Simulation summary

crystal; system; functional; remark; threshold recoil energy [eV]; E_th(recoil)/E_removal(frozen atoms)
bare Cu(110) slab; recoil ejection of Cu from the surface, kick 25° from the outward normal at a random open azimuth to the Cu atom, which has 7 Cu-Cu bonds to the surface and is outermost, 0.72 nm² cell at 0 K; r2SCAN molecular dynamics; this method missed its lab check on differences between elements' cohesive energies; 6.43; 1.52
α-cristobalite SiO2(101) with 4.9 single silanols per nm²; recoil ejection of Si(OH) from the surface, kick along the outward normal to the group Si(OH) as a whole, which has 3 Si-O bonds to the surface and whose Si lies 1.59 Å below the highest atom, 1.63 nm² cell at 0 K; r2SCAN molecular dynamics; "not checked against measurements; a weaker kick already tears the group apart; the threshold for a recoil of one of its atoms alone could be quite different"; 24.7; 1.53